DFT results

| Crystal | Space group | Case | Functional | Mean lattice constant a (of the host's cell) [Å] |
|---|---|---|---|---|
| tungsten | Im-3m, no. 229 | ordered alloy with Cu substituting for 1 of 16 W atoms, neutral W15Cu cell of symmetry Pm-3m | DFT (PBEsol) | 3.142 |
| copper | Fm-3m, no. 225 | ordered alloy with Au substituting for 1 of 16 Cu atoms, neutral Cu15Au cell of symmetry Im-3m | DFT (PBEsol) | 3.605 |
| germanium | Fd-3m, no. 227 | ordered alloy with Bi substituting for 1 of 16 Ge atoms, neutral Ge15Bi cell of symmetry F-43m | r2SCAN meta-GGA | 5.795 |